First-principles data

r²SCAN+rVV10 and r²SCAN run on AuCaSbSr (space group F-43m, #216) finished: largest shear thickness coupling k2 = 0.0 %, largest clamped film e31f = 0.06 C/m², largest harvesting figure = 0.01 GPa
r²SCAN+rVV10 and r²SCAN run on CdSiSb2 (space group I-42d) finished: largest shear thickness coupling k2 = 0.2 %, largest clamped film e31f = 0.14 C/m², largest harvesting figure = 0.1 GPa
r²SCAN+rVV10 and r²SCAN run on AgCu2NbSe4 (space group P-42m) finished: largest shear thickness coupling k2 = 0.8 %, largest clamped film e31f = 0.13 C/m², largest harvesting figure = 0.28 GPa
r²SCAN+U and HSE06 run on Ba6Mn5O15 (space group R32, #155) finished: largest shear thickness coupling k2 = 1.0 %, largest clamped film e31f = 0.36 C/m², largest harvesting figure = 0.98 GPa
r²SCAN+rVV10 and r²SCAN run on Al3AsTe3 (space group Cm, #8) finished: largest shear thickness coupling k2 = 0.7 %, largest clamped film e31f = 0.13 C/m², largest harvesting figure = 0.19 GPa
r²SCAN and HSE06 run on ZnRuTaO6 (space group P42nm) finished: largest shear thickness coupling k2 = 1.4 %, largest clamped film e31f = 0.93 C/m², largest harvesting figure = 2.9 GPa
r²SCAN+rVV10 and r²SCAN run on Cu2In2STe3 (space group C2, #5) finished: largest shear thickness coupling k2 = 0.3 %, largest clamped film e31f = 0.08 C/m², largest harvesting figure = 0 GPa
r²SCAN and PBEsol+U run on MnNd4OSe6 (space group P63mc, #186) finished: largest shear thickness coupling k2 = 3.8 %, largest clamped film e31f = 0.51 C/m², largest harvesting figure = 1.2 GPa
r²SCAN run on AlCaLaO4 (space group I4mm, #107) finished: largest shear thickness coupling k2 = 10.0 %, largest clamped film e31f = 1.79 C/m², largest harvesting figure = 16.9 GPa
r²SCAN run on S4SiZn2 (space group I-42m, #121) finished: largest shear thickness coupling k2 = 0.7 %, largest clamped film e31f = 0.17 C/m², largest harvesting figure = 0.42 GPa
r²SCAN run on CdMgS4Zn2 (space group I-42m, #121) finished: largest shear thickness coupling k2 = 2.6 %, largest clamped film e31f = 0.26 C/m², largest harvesting figure = 1.0 GPa
r²SCAN run on PbGe4O9 (space group C2) finished: largest shear thickness coupling k2 = 18.4 %, largest clamped film e31f = 1.31 C/m², largest harvesting figure = 10.9 GPa
r²SCAN+rVV10 and r²SCAN run on MgCdSn2P4 (space group I-4) finished: largest shear thickness coupling k2 = 0.4 %, largest clamped film e31f = 0.13 C/m², largest harvesting figure = 0.2 GPa
r²SCAN run on GeO5Sr3 (space group I4cm, #108) finished: largest shear thickness coupling k2 = 4.0 %, largest clamped film e31f = 0.67 C/m², largest harvesting figure = 2.3 GPa
r²SCAN run on Li4Al3Ge3O12Cl (space group P-43n) finished: largest shear thickness coupling k2 = 2.2 %, largest clamped film e31f = 0.21 C/m², largest harvesting figure = 0.89 GPa
r²SCAN run on RhSnTi (space group Cm, #8) finished: largest shear thickness coupling k2 = 5.2 %, largest clamped film e31f = 1.67 C/m², largest harvesting figure = 8.3 GPa